- alpha-Al2O3, substitutional Mg impurity at the Al site neighboring a substitutional N impurity at the O site, charge +1, spin 1/2, about C1 symmetry, nucleus: Al with 5 O at 1.85 to 1.97 Å and 1 N at 1.93 Å, 1.93 Å from the atom with the most spin: DD-PBE0 on HSE06 geometries e²qQ/h of ²⁷Al -5.19 MHz, integrated spin magnetization in the atom's Voronoi volume -0.004 electrons
- wurtzite AlN (P63mc), Ag on Al's site, charge -1, spin 1/2, about C3v symmetry, nucleus: Al with 4 N at 1.89 to 1.91 Å, 7.09 Å from the atom with the most spin: PBEsol on HSE06 geometries e²qQ/h of ²⁷Al 1.34 MHz, integrated spin magnetization in the atom's Voronoi volume 0.005 electrons